tetragonal MgLaAl<sub>2</sub> in P4/mmm, tetragonal by optB88-vdW (remark: doubtful) → mean Fermi speed 5.154 10⁵ m/s